Computed values

According to CHGNet 0.3.0 (machine-learned potential), CoNiF4 (space group Cmmm) (remark: without LO-TO splitting) has a highest Γ-point phonon frequency of 393 cm⁻¹. According to PBE, a neutral C interstitial defect in hexagonal Laves phase ZrAl2 (simulation box of 36 atoms) has an electronic density of states near the Fermi level (within about 0.4 eV) of 0.386 states/eV per atom. At the LDA level, Heusler LiPd2Ge(110) (space group Fm-3m) (film thickness 8.5 Å) shows a work function Φ of 4.50 eV. According to PBEsol, monoclinic ZnHfO2F2 (space group Cm) has an electron band mass of 0.49 m0.